Simulation summary

compound	space group	system	theory	mean distance to the closest neighbouring atom [Å]	separation of the film's two opposite outermost atomic planes [Å]	shortest interatomic distance [Å]
CaRh2GaSi(100) surface	P4/nmm	4.1 Å thick film	DFT (r2SCAN)	2.462	1.987	2.305